According to TM, a neutral H interstitial in Ca3UO6 [R-3] (40-atom cell, from the pure elements) (remark: doubtful: it includes the strain energy of another functional's geometry) has an E_f of 0.34 eV.
At the optPBE-vdW level, the (010) surface of Sr2ScNbO6 [P21/c] (11.4 Å film) (remark: doubtful: it includes the strain energy of another functional's geometry) shows a specific surface energy of 1.34 J/m^2.
At the DFT-r2SCAN level, Au4In2Sb [R-3m, no. 166] (remark: doubtful: it relaxed to a cell whose proportions differ from the given one's by over 8%) shows a mean atomic volume of 22.2 Å3/atom.
According to DFT-PBEsol, HfZrTi2As2 [Cmcm, no. 63] has an electronic density of states near the Fermi level (within about 0.4 eV) of 0.581 states/eV per atom, a shear modulus (VRH average) of 76.67 GPa, a Hill Young's modulus EH of 196.8 GPa, a Poisson's ratio (Hill) of 0.284, a speed of sound (longitudinal, polycrystalline) of 5.503 km s⁻¹ and a polycrystalline transverse sound velocity of 3.024 km s⁻¹.
At the vdW-DF level, a Ga-for-vanadium substitution in zircon-type scandium vanadate (1 of 8 replaced) shows a total magnetic moment per cell of 2 μ_B and a highest spin magnetic moment among all atomic sites of 0.338 μ_B.
At the DFT-HSE06 level, Ca3MgO4 [P4/mmm, no. 123] shows a calculated largest Eg near the Fermi energy of 5.483 eV and a calculated HOMO-LUMO energy gap ΔEHL of 5.483 eV.
According to DFT-r2SCAN, a Sr-for-Ba substitution (10-fold site) in Ba2GeBi2 [C2/m, no. 12] (1 of 12 replaced) has a substitutional energy of 0.42 eV.
According to DFT-PBEsol, a Te-for-Sb substitution (next to 5 In and 1 Sb) in In3AsSb2 [Cm, no. 8] (1 of 8 replaced) has an electronic density of states near the Fermi level (within about 0.4 eV) of 0.365 states/eV per atom.